Computed values

The (100) face of In3Al2P5 (indium aluminum phosphide) (space group C2/m, monoclinic) (film thickness 16.2 Å) was studied in r2SCAN, where its work function φ equals 4.85 eV.

Within LDA, K2C4N4IBr (space group C2/m, monoclinic) is found to have a conduction-band effective mass of 1.27 m_0.

Ru substituting for Sn in L12 Pd3Sn (1 out of 8) was studied in r2SCAN, where its a equals 3.993 Å, its mean dopant–neighbour distance over the 12 closest atoms equals 2.796 Å and its relative change in mean atomic volume equals -0.728 %.

Within r2SCAN+D3(BJ), the neutral H vacancy in CaH2O2 (space group P-3m1, trigonal) (cell size N_atoms = 45) is found to have a mean radial shift ⟨Δr⟩ of the defect's first neighbours (negative if inward) of 0.020 Å and a maximum host-atom displacement Δr_max of 0.200 Å.

Li4OBr2 (space group Fmmm, orthorhombic) was studied in HSE06, where its cell volume per atom equals 15.0 Å³ per atom.

Within rVV10, silicon monotelluride (SiTe) (space group Cmc2_1, orthorhombic) is found to have an arithmetic mean of the Voigt and Reuss shear moduli of 17.22 GPa, a VRH-averaged elastic modulus E of 43.40 GPa and a ν_VRH of 0.260.

Within r2SCAN, Ir substituting for Rh in HfRhNi4 (space group F-43m) (1 in 4) is found to have a DOS within ~0.4 eV of EF of 1.223 states/eV per atom.

Within HSE06, Sr2TaNbN2O4 (space group I4) is found to have a calculated E_gap of 2.75 eV.

The (11-20) face of CaVB4 (calcium vanadium boride) (space group P6/mmm, hexagonal) (film thickness 7.6 Å) was studied in HSE06, where its DOS within ~0.2 eV of EF equals 0.164 states/eV per atom.

The (110) face of PbNbF6 (lead niobium fluoride) (space group Fm-3m, cubic) (film thickness 9.4 Å) was studied in r2SCAN, where its mean nearest-neighbour distance equals 2.012 Å, its distance between the top and bottom atomic planes of the slab equals 8.626 Å and its minimum nearest-neighbour distance equals 1.874 Å.

Within PBEsol, Ti3Ga2N (titanium gallium nitride) (space group P4_132, cubic) is found to have a B0 of 172 GPa.

Within SevenNet-l3i5+D3(BJ) (machine-learned potential), Sc2HfO5 (scandium hafnium oxide) (space group Cmcm, orthorhombic) is found to have a B0 of 165 GPa.

Within PBEsol, Na substituting for Sr in Sr2Pt3Sn intermetallic (space group R-3m, rhombohedral) (1 out of 8) is found to have a substitution energy E_sub of 0.92 eV.

AmOCl (space group P4/nmm) was studied in HSE06, where its total magnetic moment per atom equals 2.00 μB per atom.

Within MS-PBEl, the (10-11) surface of Ir2PdSn4 (space group R-3m) (10.8 Å film) is found to have a DOS within ~0.2 eV of EF of 0.557 states/eV per atom.

Al3N2As (space group I-4m2, tetragonal) (at a (001) biaxial strain of -0.75%, indices referred to the ordered structure's axes) was studied in PBEsol, where its DOS within ~0.4 eV of EF equals 0.141 states/eV per atom.

Within PET-OMat-S+D3(BJ) (machine-learned potential), BaCdS2 (space group Pnma) is found to have an enthalpy of formation of -1.47 eV per atom.

Within HSE06, Ta substituting for W in WOCl4 (space group I4) (1 in 5) is found to have a calculated widest band gap in the vicinity of the Fermi level of 2.568 eV, a calculated gap between the highest occupied and lowest unoccupied levels of 0.256 eV, a net spin magnetisation per cell of 1 μB and a max. atomic spin moment ms of 0.194 μB.

NbMo3 intermetallic (space group Fm-3m, cubic) was studied in PBEsol (remark: without LO-TO splitting), where its highest phonon wavenumber at q = 0 (without LO–TO splitting) equals 249 1/cm.

Ti3Pd3GeSi2 (space group Imm2) was studied in PBEsol+DMFT, where its largest long-lived d-shell local moment in the paramagnetic state equals 0.042 μB and its largest instantaneous d-shell magnetic moment equals 1.605 μB.

In experiments on Ca2Nb2O7 (phase not stated), the band gap is 4.3 eV (powder). calcium pyroniobate (Ca2Nb2O7) (space group Fd-3m, cubic) was studied in r2SCAN, where its calculated widest band gap in the vicinity of the Fermi level equals 1.963 eV and its calculated gap between the highest occupied and lowest unoccupied levels equals 1.963 eV.

Sn2TeSe6 (space group C2/m, monoclinic) was studied in HSE06+D3, where its calculated E_gap equals 0.70 eV.

SbSe2 (space group C2/m, monoclinic) was studied in HSE06+D3, where its calculated Eg (direct) equals 1.426 eV.

Ag substituting for Mg (next to 3 Mg, 3 Sn and 8 Y) in Mg3Y4Sn intermetallic (space group R-3m, rhombohedral) (1 out of 12) was studied in r2SCAN, where its substitution energy E_sub equals -0.33 eV.